A defect pair of a substitutional Sc impurity at the Hf site and a substitutional Zr impurity at the Hf site (ScHf–ZrHf) in monoclinic HfO2 [P2_1/c, No. 14] (charge +1, spin 1, about C1 symmetry, nucleus: O with 2 Hf at 2.16 to 2.26 Å and 1 Sc at 2.19 Å, 2.73 Å from the atom with the most spin) was studied in DD-PBE0 on HSE06 geometries, where its isotropic ¹⁷O hyperfine coupling a equals -24.3 MHz, its axial ¹⁷O hyperfine coupling b (A∥ = a + 2b) equals -56.4 MHz, its quadrupole coupling eQVzz/h of ¹⁷O equals -13.1 MHz and its net spin on the atom (in its Voronoi cell) equals 0.792 electrons.